{"compound": "monoclinic Sr3Au9Ag2", "space_group": "C2/m, No. 12", "system": "Ga at the Au position (Ga_Au) (8-fold site), substituted fraction x = 1/18", "method": "PBEsol", "density of states within about 0.4 eV of the Fermi level [states/eV per atom]": 0.323}